According to GGA-PBEsol, Pd₅Sr (P6/mmm) has an elastic constant C33 of 249.0 GPa, an elastic constant C44 of 60.32 GPa, a Poisson's ratio (Hill average) of 0.312, a longitudinal speed of sound in a polycrystal of 4.637 km/s, a transverse speed of sound in a polycrystal of 2.425 km/s and an elastic Debye temperature of 307.8 K.

According to GGA-PBEsol, AlSc₂N₃ (P3̄m1) has an elastic constant C33 of 485.4 GPa, an elastic constant C44 of 149.6 GPa, a Poisson's ratio (Hill average) of 0.213, a longitudinal speed of sound in a polycrystal of 10.09 km/s, a transverse speed of sound in a polycrystal of 6.096 km/s and an elastic Debye temperature of 925.4 K.

According to GGA-PBEsol, delafossite copper aluminum oxide (R3̄m) (P = 6 GPa) has an elastic constant C33 of 644.4 GPa, an elastic constant C44 of 34.70 GPa, a Poisson's ratio (Hill average) of 0.321, a longitudinal speed of sound in a polycrystal of 7.768 km/s, a transverse speed of sound in a polycrystal of 3.988 km/s and an elastic Debye temperature of 625.4 K.

At the GGA-PBEsol level, GaAlN₂ (R3̄m) shows an elastic constant C33 of 588.4 GPa, an elastic constant C44 of 146.3 GPa, a Poisson's ratio (Hill average) of 0.211, a longitudinal speed of sound in a polycrystal of 9.103 km/s, a transverse speed of sound in a polycrystal of 5.508 km/s and an elastic Debye temperature of 876.3 K.